Q: What does ωB97X-D3(BJ) give for the reactant complex of the gas-phase protolysis Ti(CH3O)Br3 + CH3OH → Ti(CH3O)2Br2 + HBr (singlet)?
A: The H–Br distance (bond formed in the reaction) is 2.61 angstrom and the Mayer bond order (MBO) of the H–Br bond created during the reaction is 0.03.

Q: What does DFT-PBEsol give for the band of the bend of OH bonded to two Al (mixed with the bend of OH bonded to two Al and Zn; the 4th highest in wavenumber of 4 such; one mode per cell) at the reacting site after the step O-SiMe3* + ZnEt2 → O-ZnEt* + SiMe3Et (earlier: SiMe3(NMe2) binds at O-H and loses NMe2 as HNMe2) on hydroxylated α-Al2O3(0001) surface with 15.3 bridging OH groups per nm² (1.4 nm² cell) (remark: not checked against measurements; another conformer than in r2SCAN+rVV10; the product may have lower forms; less sure, as it couples to atoms that were held)?
A: The infrared intensity I_⊥ (per cell, field perpendicular to the surface plane) is 1.3 km/mol.